L21 ScNi2Ga ((110) top surface, current along [1-10], single crystal with fully diffuse surfaces) was studied in r2SCAN + a Boltzmann size-effect model (remark: not checked against measurements; its bulk resistivity comes from a calculation that missed its lab check), where its thin-film resistivity at 295 K (5 nm thick) equals 35.9 μΩ cm, its thin-film resistivity at 295 K (10 nm thick) equals 28.3 μΩ cm and its thin-film resistivity at 295 K (20 nm thick) equals 24.7 μΩ cm. Ti2Rh (I4/mmm) ((001) top surface, current along [100], single crystal with fully diffuse surfaces) was studied in r2SCAN + a Boltzmann size-effect model (remark: not checked against measurements; its bulk resistivity comes from a calculation that missed its lab check), where its thin-film resistivity at 295 K (5 nm thick) equals 17.8 μΩ cm, its thin-film resistivity at 295 K (10 nm thick) equals 13.3 μΩ cm and its thin-film resistivity at 295 K (20 nm thick) equals 10.7 μΩ cm.